Calculations on MgZrAu2 in P63/mmc with PET-MAD-S 1.6 (machine-learned potential) (remark: without LO-TO splitting) yield a top optical phonon of 292 cm⁻¹.

With DFT (PBEsol), we obtain for V5Mo in P-3m1 (+2.4% biaxial strain in the (0001) plane, other dimensions held) (remark: without LO-TO splitting) a top optical phonon of 266 cm⁻¹.

With PET-OMAD-S (machine-learned potential), we obtain for CaBeSe2 in Cm (remark: without LO-TO splitting) a top optical phonon of 611 cm⁻¹.

Calculations on HRhS₂ in Pmn2₁ (+2% biaxial strain parallel to (010), zero out-of-plane strain) with HSE06+D3 (remark: without LO-TO splitting) yield a top optical phonon of 2674 cm⁻¹.

Calculations on ordered Ga₀.₂Al₀.₈N in Imm2 (uniaxial strain ∥ [100]: +1%) with DFT (PBEsol) (remark: without LO-TO splitting) yield a top optical phonon of 776 cm⁻¹.

Calculations on Mn2GaGe in I4mm with DFT (PBEsol) (remark: without LO-TO splitting) yield a top optical phonon of 383 cm⁻¹.

With DFT (PBEsol), we obtain for Sc₂Co in I4/mcm (remark: without LO-TO splitting) a top optical phonon of 253 cm⁻¹.

Calculations on IrNi in Pm3̄m (using the IrAl cell parameters) with HSE06 hybrid DFT (remark: doubtful; without LO-TO splitting) yield a top optical phonon of 206 cm⁻¹.

Calculations on KGaSnSeS₃ in P1 with DFT-LDA (remark: without LO-TO splitting) yield a top optical phonon of 365 cm⁻¹.

With DFT (PBEsol), we obtain for ordered Sn₀.₅Ge₀.₅Se₀.₅Te₀.₅ in R3m (P = 1 GPa) (remark: without LO-TO splitting) a top optical phonon of 165 cm⁻¹.

With DFT (PBEsol), we obtain for ordered Cd₁.₅Hg₀.₅MnTe₃ in P3m1 (remark: not the ground state; without LO-TO splitting) a top optical phonon of 198 cm⁻¹.

With WC, we obtain for LiYS₂ in I4₁/amd (remark: without LO-TO splitting) a top optical phonon of 296 cm⁻¹.

With DFT-LDA, we obtain for L10 NiPt (remark: doubtful; without LO-TO splitting) a top optical phonon of 266 cm⁻¹.

With DFT (PBEsol), we obtain for InSc₃Ag₂ in P4/mmm (remark: without LO-TO splitting) a top optical phonon of 222 cm⁻¹.

With DFT (PBEsol), we obtain for PdAu₂In in Fm3̄m (remark: without LO-TO splitting) a top optical phonon of 149 cm⁻¹.

Calculations on YSO in Cmce with SevenNet-l3i5 (machine-learned potential) (remark: without LO-TO splitting) yield a top optical phonon of 522 cm⁻¹.

With PET-MAD-S 1.6 (machine-learned potential), we obtain for BaZn₂SiGe in Imm2 (remark: without LO-TO splitting) a top optical phonon of 256 cm⁻¹.

With HSE06 hybrid DFT, we obtain for BaY₂O₄ in Fd3̄m (remark: without LO-TO splitting) a top optical phonon of 570 cm⁻¹.

Calculations on Sc4PAs3 in Cmmm (+3% uniaxial strain along [010]) with DFT (PBEsol) (remark: without LO-TO splitting) yield a top optical phonon of 302 cm⁻¹.

With DFT (PBEsol), we obtain for BaEu₄Cd in P4/mmm (remark: without LO-TO splitting) a top optical phonon of 101 cm⁻¹.

With HSE06 hybrid DFT, we obtain for CrAg₃S₄ in P4̄3m (remark: doubtful; without LO-TO splitting) a top optical phonon of 393 cm⁻¹.

With PET-OMat-S (machine-learned potential), we obtain for ordered MgS₀.₂Te₀.₈ in R3m (remark: without LO-TO splitting) a top optical phonon of 353 cm⁻¹.

With DFT (PBEsol), we obtain for ScBiO₃ in Cc (remark: without LO-TO splitting) a top optical phonon of 655 cm⁻¹.

With PET-OMat-S (machine-learned potential), we obtain for Ca₂FeO₃ in Immm (remark: without LO-TO splitting) a top optical phonon of 671 cm⁻¹.